Computed values

[G0W0@ωB97X-D3(BJ)//ωB97X-D3(BJ)] gaseous RuI(CO)3, name: tricarbonyliodoruthenium (remark: not checked against measurements): binding energy of occupied level 13 counted down from the HOMO, degenerate levels counted once = 17.3 eV, binding energy of occupied level 14 counted down from the HOMO, degenerate levels counted once = 19.6 eV, binding energy of occupied level 15 counted down from the HOMO, degenerate levels counted once = 19.9 eV, binding energy of occupied level 16 counted down from the HOMO, degenerate levels counted once = 20.2 eV, binding energy of occupied level 17 counted down from the HOMO, degenerate levels counted once = 35.7 eV
[G0W0@ωB97X-D3(BJ)//ωB97X-D3(BJ)] gaseous CoCp(CO)(CNMe), name: carbonyl(cyclopentadienyl)(methyl isocyanide)cobalt (remark: not checked against measurements): binding energy of occupied level 13 counted down from the HOMO, degenerate levels counted once = 14.7 eV, binding energy of occupied level 14 counted down from the HOMO, degenerate levels counted once = 15.2 eV, binding energy of occupied level 15 counted down from the HOMO, degenerate levels counted once = 16.4 eV, binding energy of occupied level 16 counted down from the HOMO, degenerate levels counted once = 17.3 eV, binding energy of occupied level 17 counted down from the HOMO, degenerate levels counted once = 17.7 eV, binding energy of occupied level 18 counted down from the HOMO, degenerate levels counted once = 17.7 eV
[G0W0@ωB97X-D3(BJ)//ωB97X-D3(BJ)] gaseous Ti(MeCp)I3, name: triiodo(methylcyclopentadienyl)titanium (remark: not checked against measurements): binding energy of occupied level 13 counted down from the HOMO, degenerate levels counted once = 14.7 eV, binding energy of occupied level 14 counted down from the HOMO, degenerate levels counted once = 15.3 eV, binding energy of occupied level 15 counted down from the HOMO, degenerate levels counted once = 15.3 eV, binding energy of occupied level 16 counted down from the HOMO, degenerate levels counted once = 17.6 eV, binding energy of occupied level 17 counted down from the HOMO, degenerate levels counted once = 18.6 eV, binding energy of occupied level 18 counted down from the HOMO, degenerate levels counted once = 19.0 eV
[G0W0@ωB97X-D3(BJ)//ωB97X-D3(BJ)] gaseous IrH(PF3)3, name: hydridotris(trifluorophosphine)iridium (remark: not checked against measurements): binding energy of occupied level 13 counted down from the HOMO, degenerate levels counted once = 18.9 eV, binding energy of occupied level 14 counted down from the HOMO, degenerate levels counted once = 19.6 eV, binding energy of occupied level 15 counted down from the HOMO, degenerate levels counted once = 19.8 eV, binding energy of occupied level 16 counted down from the HOMO, degenerate levels counted once = 22.9 eV, binding energy of occupied level 17 counted down from the HOMO, degenerate levels counted once = 38.7 eV, binding energy of occupied level 18 counted down from the HOMO, degenerate levels counted once = 40.2 eV
[G0W0@ωB97X-D3(BJ)//ωB97X-D3(BJ)] gaseous BCl(NEtMe), name: chloro(ethylmethylamido)boron (remark: not checked against measurements): binding energy of occupied level 13 counted down from the HOMO, degenerate levels counted once = 15.6 eV, binding energy of occupied level 14 counted down from the HOMO, degenerate levels counted once = 16.5 eV, binding energy of occupied level 15 counted down from the HOMO, degenerate levels counted once = 17.6 eV, binding energy of occupied level 16 counted down from the HOMO, degenerate levels counted once = 20.5 eV, binding energy of occupied level 17 counted down from the HOMO, degenerate levels counted once = 20.5 eV, binding energy of occupied level 18 counted down from the HOMO, degenerate levels counted once = 22.6 eV
[G0W0@ωB97X-D3(BJ)//ωB97X-D3(BJ)] gaseous MoCl4(PMe3)2, name: tetrachlorobis(trimethylphosphine)molybdenum (remark: not checked against measurements): binding energy of occupied level 13 counted down from the HOMO, degenerate levels counted once = 12.4 eV, binding energy of occupied level 14 counted down from the HOMO, degenerate levels counted once = 12.6 eV, binding energy of occupied level 15 counted down from the HOMO, degenerate levels counted once = 12.9 eV, binding energy of occupied level 16 counted down from the HOMO, degenerate levels counted once = 12.9 eV, binding energy of occupied level 17 counted down from the HOMO, degenerate levels counted once = 14.0 eV, binding energy of occupied level 18 counted down from the HOMO, degenerate levels counted once = 14.6 eV
[G0W0@ωB97X-D3(BJ)//ωB97X-D3(BJ)] gaseous TaCl5(thf), name: pentachloro(tetrahydrofuran)tantalum (remark: not checked against measurements): binding energy of occupied level 13 counted down from the HOMO, degenerate levels counted once = 14.1 eV, binding energy of occupied level 14 counted down from the HOMO, degenerate levels counted once = 14.8 eV, binding energy of occupied level 15 counted down from the HOMO, degenerate levels counted once = 15.4 eV, binding energy of occupied level 16 counted down from the HOMO, degenerate levels counted once = 16.1 eV, binding energy of occupied level 17 counted down from the HOMO, degenerate levels counted once = 16.2 eV, binding energy of occupied level 18 counted down from the HOMO, degenerate levels counted once = 18.2 eV
[G0W0@ωB97X-D3(BJ)//ωB97X-D3(BJ)] gaseous HfCl3(Me-amd), name: trichloro(N,N'-dimethylacetamidinato)hafnium (remark: not checked against measurements): binding energy of occupied level 13 counted down from the HOMO, degenerate levels counted once = 15.1 eV, binding energy of occupied level 14 counted down from the HOMO, degenerate levels counted once = 15.5 eV, binding energy of occupied level 15 counted down from the HOMO, degenerate levels counted once = 16.5 eV, binding energy of occupied level 16 counted down from the HOMO, degenerate levels counted once = 17.1 eV, binding energy of occupied level 17 counted down from the HOMO, degenerate levels counted once = 18.2 eV, binding energy of occupied level 18 counted down from the HOMO, degenerate levels counted once = 21.9 eV
[G0W0@ωB97X-D3(BJ)//ωB97X-D3(BJ)] gaseous nOctSH, name: 1-octanethiol: binding energy of occupied level 13 counted down from the HOMO, degenerate levels counted once = 14.9 eV, binding energy of occupied level 14 counted down from the HOMO, degenerate levels counted once = 15.8 eV, binding energy of occupied level 15 counted down from the HOMO, degenerate levels counted once = 16.5 eV, binding energy of occupied level 16 counted down from the HOMO, degenerate levels counted once = 19.2 eV, binding energy of occupied level 17 counted down from the HOMO, degenerate levels counted once = 19.3 eV, binding energy of occupied level 18 counted down from the HOMO, degenerate levels counted once = 19.6 eV
[G0W0@ωB97X-D3(BJ)//ωB97X-D3(BJ)] gaseous Ir(MeCp)(C4H6), name: (butadiene)(methylcyclopentadienyl)iridium (remark: not checked against measurements): binding energy of occupied level 13 counted down from the HOMO, degenerate levels counted once = 15.0 eV, binding energy of occupied level 14 counted down from the HOMO, degenerate levels counted once = 16.5 eV, binding energy of occupied level 15 counted down from the HOMO, degenerate levels counted once = 17.2 eV, binding energy of occupied level 16 counted down from the HOMO, degenerate levels counted once = 17.8 eV, binding energy of occupied level 17 counted down from the HOMO, degenerate levels counted once = 18.2 eV, binding energy of occupied level 18 counted down from the HOMO, degenerate levels counted once = 20.2 eV
[G0W0@ωB97X-D3(BJ)//ωB97X-D3(BJ)] gaseous Ru(allyl)2(CO)2, name: bis(allyl)dicarbonylruthenium (remark: not checked against measurements): binding energy of occupied level 13 counted down from the HOMO, degenerate levels counted once = 16.6 eV, binding energy of occupied level 14 counted down from the HOMO, degenerate levels counted once = 18.4 eV, binding energy of occupied level 15 counted down from the HOMO, degenerate levels counted once = 18.5 eV, binding energy of occupied level 16 counted down from the HOMO, degenerate levels counted once = 18.8 eV, binding energy of occupied level 17 counted down from the HOMO, degenerate levels counted once = 18.8 eV, binding energy of occupied level 18 counted down from the HOMO, degenerate levels counted once = 21.7 eV
[G0W0@ωB97X-D3(BJ)//ωB97X-D3(BJ)] gaseous MnOBr, name: bromooxomanganese (remark: not checked against measurements; spin-contaminated): binding energy of occupied level 13 counted down from the HOMO, degenerate levels counted once = 14.7 eV, binding energy of occupied level 14 counted down from the HOMO, degenerate levels counted once = 23.5 eV, binding energy of occupied level 15 counted down from the HOMO, degenerate levels counted once = 27.9 eV, binding energy of occupied level 16 counted down from the HOMO, degenerate levels counted once = 29.7 eV
[G0W0@ωB97X-D3(BJ)//ωB97X-D3(BJ)] gaseous SiCl(NMe2)2, name: chlorobis(dimethylamido)silicon (remark: not checked against measurements): binding energy of occupied level 13 counted down from the HOMO, degenerate levels counted once = 14.5 eV, binding energy of occupied level 14 counted down from the HOMO, degenerate levels counted once = 15.2 eV, binding energy of occupied level 15 counted down from the HOMO, degenerate levels counted once = 15.5 eV, binding energy of occupied level 16 counted down from the HOMO, degenerate levels counted once = 15.8 eV, binding energy of occupied level 17 counted down from the HOMO, degenerate levels counted once = 16.3 eV, binding energy of occupied level 18 counted down from the HOMO, degenerate levels counted once = 17.4 eV
[G0W0@ωB97X-D3(BJ)//ωB97X-D3(BJ)] gaseous Ru(C6H6)(chd), name: (benzene)(1,3-cyclohexadiene)ruthenium (remark: not checked against measurements): binding energy of occupied level 13 counted down from the HOMO, degenerate levels counted once = 13.7 eV, binding energy of occupied level 14 counted down from the HOMO, degenerate levels counted once = 14.9 eV, binding energy of occupied level 15 counted down from the HOMO, degenerate levels counted once = 15.1 eV, binding energy of occupied level 16 counted down from the HOMO, degenerate levels counted once = 15.2 eV, binding energy of occupied level 17 counted down from the HOMO, degenerate levels counted once = 15.8 eV, binding energy of occupied level 18 counted down from the HOMO, degenerate levels counted once = 16.2 eV
[G0W0@ωB97X-D3(BJ)//ωB97X-D3(BJ)] gaseous Rh(OAc), name: (acetato)rhodium (remark: not checked against measurements): binding energy of occupied level 13 counted down from the HOMO, degenerate levels counted once = 14.0 eV, binding energy of occupied level 14 counted down from the HOMO, degenerate levels counted once = 15.4 eV, binding energy of occupied level 15 counted down from the HOMO, degenerate levels counted once = 15.6 eV, binding energy of occupied level 16 counted down from the HOMO, degenerate levels counted once = 17.6 eV, binding energy of occupied level 17 counted down from the HOMO, degenerate levels counted once = 23.6 eV, binding energy of occupied level 18 counted down from the HOMO, degenerate levels counted once = 29.4 eV
[G0W0@ωB97X-D3(BJ)//ωB97X-D3(BJ)] gaseous Pt(CO)2(OH2), name: aquadicarbonylplatinum (remark: not checked against measurements): binding energy of occupied level 13 counted down from the HOMO, degenerate levels counted once = 33.2 eV, binding energy of occupied level 14 counted down from the HOMO, degenerate levels counted once = 34.6 eV